a C vacancy near the interface of SiO2 on the polar faces of 4H-SiC (model 3), 0.7 Å into the 4H-SiC from interface 2, the C face, (000-1), of 4H-SiC against SiO2, at a site bonded to 4 Si by HSE06 (remark: one site in one model) -> net spin magnetic moment in charge state -1 1 Bohr magnetons, R_min(Si-Si) across the vacancy (charge -1) 2.45 Å, highest Hirshfeld atomic spin density, on Si, q = -1 0.23 Bohr magnetons
Ga dangling-bond site backed by three N and substituted with Mg, near the interface of Si3N4 on the polar orientations of GaN, 0.6 Å into the GaN from its (0001) gallium-face interface with Si3N4 (interface 1) by HSE06 (remark: one site in one model; the defect moves or rebonds away from this site) -> net spin magnetic moment in charge state -2 0.00 Bohr magnetons, shortest bond length of the Mg atom, to N, charge state -2 2.031 Å, partial charge of the magnesium atom from intrinsic atomic orbitals, charge state -2 1.56 e
interstitial fluorine near the interface between amorphous Al2O3 and the underlying amorphous InGaZn4O7, interface 1, 0.3 Å into a-Al2O3, charge +3: bonded to 2 Al, charge -1: bonded to 1 Al + 1 Zn by HSE06 (remark: one site in one model) -> net spin magnetic moment in charge state 0 1 Bohr magnetons, shortest bond length of the F atom, to Al, charge state 0 1.922 Å, partial charge of the fluorine atom from intrinsic atomic orbitals, charge state 0 -0.61 e, highest Hirshfeld atomic spin density, on O, q = 0 0.69 Bohr magnetons
a Ga vacancy near the interface of pseudomorphic Al0.25Ga0.75N on GaN(0001), 6.2 Å into the GaN from interface 1, the Ga face, (0001), of GaN against Al0.25Ga0.75N, at a site bonded to 4 N by HSE06 (remark: one site in one model) -> net spin magnetic moment in charge state -3 0.00 Bohr magnetons, R_min(N-N) across the vacancy (charge -3) 3.49 Å
interstitial oxygen near the interface between amorphous Al2O3 and the underlying amorphous InGa3Zn2O8, within amorphous InGa3Zn2O8, 6.9 Å off interface 2, attached to 2 O in charge state q = +2, to 1 Ga and 2 In in charge state q = -2 by HSE06 (remark: one site in one model) -> net spin magnetic moment in charge state +1 1 Bohr magnetons, shortest bond distance from the O atom, to a neighboring O, charge state +1 1.307 Å, partial charge of the oxygen atom from intrinsic atomic orbitals, charge state +1 -0.15 e, highest Hirshfeld atomic spin density, on O, q = +1 0.56 Bohr magnetons
oxygen vacancy (V_O) in the vicinity of the GeO2/Ge(111) interface, distance to interface 1 = 2.3 Å, in a-GeO2, Ge coordination number 2 by HSE06 (remark: one site in one model) -> net spin magnetic moment in charge state +2 0.00 Bohr magnetons, R_min(Ge-Ge) across the vacancy (charge +2) 3.34 Å
In substituting for Hf near the a-HfO2/a-In3GaZn2O8 interface, distance to interface 2 = 1.2 Å, in a-HfO2, O coordination number 6 by HSE06 (remark: one site in one model) -> net spin magnetic moment in charge state +1 0.00 Bohr magnetons, shortest bond length of the In atom, to O, charge state +1 2.076 Å, partial charge of the indium atom from intrinsic atomic orbitals, charge state +1 1.14 e
O vacancy in the interfacial region of orthorhombic Hf0.5Zr0.5O2(100) on amorphous Al2O3, 2.8 Å into orthorhombic Hf0.5Zr0.5O2 from interface 2, site bonded to 2 Hf + 2 Zr by HSE06 (remark: one site in one model) -> net spin magnetic moment in charge state +2 0.00 Bohr magnetons, minimum Hf-Zr distance across the vacancy (q = +2) 3.80 Å
N_O with added H near the a-Al2O3/a-InGaZnO4 interface, at a depth of 2.7 Å in amorphous Al2O3 from interface 1 by HSE06 (remark: one site in one model; the passivant doesn't stay bonded at the defect; its depth differs with its charge) -> net spin magnetic moment in charge state +4 0.00 Bohr magnetons
an N dangling bond (backed by two Al and one Ga) with O in place of the N near the interface of Si3N4 on the polar faces of Al0.25Ga0.75N, 1.0 Å into the Al0.25Ga0.75N from interface 2, the N face, (000-1), of Al0.25Ga0.75N against Si3N4 by HSE06 (remark: one site in one model) -> net spin magnetic moment in charge state 0 0.00 Bohr magnetons, shortest bond length of the O atom, to Al, charge state 0 1.820 Å, partial charge of the oxygen atom from intrinsic atomic orbitals, charge state 0 -0.83 e
interstitial Zn near the interface of amorphous SiO2 on amorphous InGaZnO4 (model 2), 0.7 Å into the amorphous SiO2 from interface 1, bonded to 4 O at charge +2, bonded to 4 O at charge 0 by HSE06 (remark: one site in one model) -> net spin magnetic moment in charge state +2 0.00 Bohr magnetons, shortest bond length of the Zn atom, to O, charge state +2 1.878 Å, partial charge of the zinc atom from intrinsic atomic orbitals, charge state +2 1.53 e
indium vacancy (V_In) in the vicinity of the Al2O3/In0.5Ga0.5As(110) interface, 2.6 Å into the In0.5Ga0.5As from interface 2, lower (110) In0.5Ga0.5As surface against Al2O3, 4 As nearest neighbours by HSE06 (remark: one site in one model; the defect moves or rebonds away from this site) -> net spin magnetic moment in charge state +2 1 Bohr magnetons, R_min(As-As) across the vacancy (charge +2) 2.47 Å, highest Hirshfeld atomic spin density, on As, q = +2 0.45 Bohr magnetons
Hf on Si's site near the interface of HfO2 on Si(001), 1.3 Å into the Si from interface 2, the lower (001) face of Si against HfO2, at a site bonded to 4 Si by HSE06 (remark: one site in one model; its depth differs with its charge) -> net spin magnetic moment in charge state +1 1 Bohr magnetons, shortest bond length of the Hf atom, to O, charge state +1 1.972 Å, partial charge of the hafnium atom from intrinsic atomic orbitals, charge state +1 0.90 e, highest Hirshfeld atomic spin density, on Hf, q = +1 0.45 Bohr magnetons
lone C atom on monolayer h-BN (free-standing) with an SW (5-7-7-5) defect, deposited from below, landing site, relaxed defect's faces inequivalent (one called upper) by HSE06-D3(BJ) on r2SCAN+rVV10 geometries (remark: bonds of the sheet break open; the atom heals the defect) -> total spin magnetic moment 2 Bohr magnetons, calculated Γ-point band gap (72-atom sheet supercell) 2.47 eV